* Sn3Bi6SbAs2 (C2/m): vdW-DF2 volume 34.7 A^3/atom
* SeS (P1): r2SCAN+D4 CBM effective mass 0.87 m_0
* K2CoTe2 (Ibam), ferromagnetic (010) planes stacked antiferromagnetically: BLYP theoretical energy gap 0.00 eV
* Mo3Pd2 (I4/mmm): HSE03 theoretical energy gap 0.00 eV